DFT results

With r2SCAN meta-GGA, we obtain for a Ga atom (bonded to 4 O; 2.78 Å from the defect) at interstitial H (charge -1; as H on metal; nearest metals In at 1.9 Å, In at 1.9 Å, Ga at 2.8 Å, Ga at 2.8 Å and Zn at 3.2 Å) in InGaZnO₄ (amorphous) (remark: such values missed their lab check; a learned potential made the glass; usually not the lowest form at this charge; includes a lasting rearrangement of the glass) a quadrupole coupling C_Q of ⁷¹Ga of -11.1 MHz and a field-gradient asymmetry η of 0.35. Calculations on a Ga atom (bonded to 4 O; 2.65 Å from the defect) at interstitial H (charge +1; as a hydroxyl; nearest metals Ga at 2.4 Å, Ga at 2.5 Å, Ga at 2.6 Å, Ga at 2.6 Å and Ga at 2.7 Å) in Ga₂O₃ (amorphous) with r2SCAN meta-GGA (remark: such values missed their lab check; a learned potential made the glass) yield a quadrupole coupling C_Q of ⁷¹Ga of 37.8 MHz and a field-gradient asymmetry η of 0.11. Calculations on a Ga atom (bonded to 4 O; 2.85 Å from the defect) at interstitial H (charge -1; as H on metal; nearest metals Zn at 1.6 Å, In at 1.9 Å, Ga at 2.8 Å, In at 2.9 Å and In at 2.9 Å) in non-crystalline In–Ga–Zn oxide with [In]:[Ga]:[Zn] = 1:2:1 with LAK on r²SCAN geometries (remark: such values missed their lab check; a learned potential made the glass; usually not the lowest form at this charge) yield a quadrupole coupling C_Q of ⁷¹Ga of 10.1 MHz. With LAK on r²SCAN geometries, we obtain for a Ga atom (with a share of the trapped electrons; neighbours O at 1.82, 1.88 and 2.00 Å; H at 1.55 Å; nearest metal Ga at 2.76 Å; 1.55 Å from the defect) at an O vacancy holding one H (charge -1; as H on metal; the missing O was bonded to 1 In and 2 Ga; nearest metals Ga at 1.7 Å, Ga at 1.9 Å, In at 2.0 Å, In at 3.2 Å and Ga at 3.2 Å) in amorphous indium gallium oxide with an atomic In:Ga ratio of 3:1 (remark: such values missed their lab check; a learned potential made the glass; it may ionize in a larger cell; metals trap two of the electrons, and in HSE06 such forms are almost never as stable as charge +1) a quadrupole coupling C_Q of ⁷¹Ga of -32.4 MHz and a field-gradient asymmetry η of 0.71. Calculations on a Ga atom (bonded to 4 O; 2.76 Å from the defect) at an O vacancy holding two H (charge +2; as one H on metal and a hydroxyl; the missing O was bonded to 1 Ga and 3 Zn; nearest metals Ga at 1.7 Å, Zn at 2.1 Å, Zn at 2.2 Å, Zn at 2.7 Å and Ga at 3.0 Å) in non-crystalline In–Ga–Zn oxide with [In]:[Ga]:[Zn] = 1:3:2 with r2SCAN meta-GGA (remark: such values missed their lab check; a learned potential made the glass; includes a lasting rearrangement of the glass) yield a quadrupole coupling C_Q of ⁷¹Ga of -11.9 MHz and a field-gradient asymmetry η of 0.43. Calculations on a Ga atom (bonded to 5 O; 3.93 Å from the defect) at interstitial H (charge -1; as H on metal; nearest metals Zn at 1.6 Å, In at 1.9 Å, In at 3.0 Å, Zn at 3.3 Å and Zn at 3.3 Å) in amorphous In-Ga-Zn oxide (In:Ga:Zn = 2:2:1) with r2SCAN meta-GGA (remark: such values missed their lab check; a learned potential made the glass; usually not the lowest form at this charge; includes a lasting rearrangement of the glass) yield a quadrupole coupling C_Q of ⁷¹Ga of -5.1 MHz and a field-gradient asymmetry η of 0.62.